{"formula": "pre-reaction complex of the gas-phase protolysis AlCl3 + HI → AlCl2I + HCl", "case": "spin multiplicity 1", "xc": "PW6B95-D3(BJ)//ωB97X-D3(BJ)", "remark": "not checked against measurements", "enthalpy at 298 K relative to the separated reactants [kJ/mol]": -36.1}
{"formula": "reactant-side complex (gas-phase ligand exchange, WO2Cl2 + Al(CH3)3 → WO2(CH3)Cl + Al(CH3)2Cl)", "case": "spin multiplicity 1", "xc": "ωB97M-V//ωB97X-D3(BJ)", "remark": "not checked against measurements", "enthalpy at 298 K relative to the separated reactants [kJ/mol]": -62.1}
{"formula": "the reactant complex of the gas-phase ligand exchange SiCl(CH3)3 + BH3 → SiH(CH3)3 + BH2Cl", "case": "singlet", "xc": "PBE0-D3(BJ)//ωB97X-D3(BJ)", "remark": "not checked against measurements", "enthalpy at 298 K relative to the separated reactants [kJ/mol]": -32.5}
{"formula": "reactant-side complex (gas-phase ligand exchange, MoO2F2 + Zn(C2H5)2 → MoO2(C2H5)F + Zn(C2H5)F)", "case": "spin multiplicity 1", "xc": "r2SCAN-D4//ωB97X-D3(BJ)", "remark": "not checked against measurements", "enthalpy at 298 K relative to the separated reactants [kJ/mol]": -20.0}
{"formula": "product complex (PC) for the ligand exchange Zn(C2H5)2(g) + AlI3(g) → Zn(C2H5)I(g) + Al(C2H5)I2(g)", "case": "spin multiplicity 1", "xc": "PBE0-D3(BJ)//ωB97X-D3(BJ)", "remark": "not checked against measurements", "enthalpy at 298 K relative to the separated reactants [kJ/mol]": -155.7}
{"formula": "intermediate of the gas-phase reaction Hf(CH3O)(MeCp)2(CH3) + cyclo[OSiH2OSiH2] → Hf(OSiH2OSiH2OCH3)(MeCp)2(CH3)", "case": "singlet, with both the old and the new bonds; second reactant: a molecular model of a siloxane ring of two Si; surface modeled: silica", "xc": "r2SCAN-D4//ωB97X-D3(BJ)", "remark": "not checked against measurements", "enthalpy at 298 K relative to the separated reactants [kJ/mol]": -88.6}
{"formula": "reactant complex of the gas-phase ligand exchange Al(CH3CH(CH3)O)(CH3)2 + BH3 → AlH(CH3CH(CH3)O)(CH3) + BH2CH3", "case": "spin multiplicity 1", "xc": "PW6B95-D3(BJ)//ωB97X-D3(BJ)", "remark": "not checked against measurements", "enthalpy at 298 K relative to the separated reactants [kJ/mol]": -160.3}
{"formula": "an intermediate of the gas-phase ligand exchange WOCl4 + Al(CH3)3 → WO(CH3)Cl3 + Al(CH3)2Cl", "case": "singlet, with both the old and the new bonds", "xc": "PW6B95-D3(BJ)//ωB97X-D3(BJ)", "remark": "not checked against measurements", "enthalpy at 298 K relative to the separated reactants [kJ/mol]": -48.8}
{"formula": "intermediate of the gas-phase ligand exchange Rh(acac)(cod) + BH3 → RhH(cod) + BH2OC(CH3)(CHC(CH3)(O))", "case": "singlet, with both the old and the new bonds; acac: acetylacetonate, cod: 1,5-cyclooctadiene", "xc": "PBE0-D3(BJ)//ωB97X-D3(BJ)", "remark": "not checked against measurements", "enthalpy at 298 K relative to the separated reactants [kJ/mol]": -94.2}
{"formula": "precursor complex for the gas-phase reaction between MoOF4 and B(OH)(OSiH3)2 giving Mo(OB(OSiH3)2)(OH)F4", "case": "singlet; second reactant: a molecular model of boron's hydroxyl; surface modeled: silica", "xc": "ωB97M-V//ωB97X-D3(BJ)", "remark": "not checked against measurements", "enthalpy at 298 K relative to the separated reactants [kJ/mol]": -59.4}
{"formula": "product complex (PC) for the ligand exchange InCl3(g) + Zn(C2H5)2(g) → In(C2H5)Cl2(g) + Zn(C2H5)Cl(g)", "case": "spin multiplicity 1", "xc": "ωB97M-V//ωB97X-D3(BJ)", "remark": "not checked against measurements", "enthalpy at 298 K relative to the separated reactants [kJ/mol]": -172.2}
{"formula": "the reactant complex of the gas-phase ligand exchange MoO2I2 + AlCl3 → MoO2ClI + AlCl2I", "case": "singlet", "xc": "PW6B95-D3(BJ)//ωB97X-D3(BJ)", "remark": "not checked against measurements", "enthalpy at 298 K relative to the separated reactants [kJ/mol]": -105.5}